Calculated properties

| Compound | System | Functional | Remark | Overall free-energy barrier ΔG‡ (25 °C, largest climb from the reactants or any earlier minimum) [kJ mol⁻¹] |
|---|---|---|---|---|
| cleavage of the Ge–Ge bond in GeF3-GeH3 (Ge cluster model) by F⁻ in aqueous solution | 3 additional explicit water molecules, 1 M etchant, associative pathway, not the lowest path found | LC-ωPBE-D3(BJ)/SMD//B3LYP-D4 | this method missed its lab check; rough, as a constrained structure stands in for a saddle; ωB97M-V's barriers for Ge and SiGe are far above those from measured etch rates | 157.5 |